With r²SCAN, we obtain for Tl2InH3F6 (space group C2/m) (remark: doubtful: the cell and its end members may not have kept one structure) a mixing energy relative to TlHF2 and InHF2 in the R-3m structure of -0.159 meV atom⁻¹.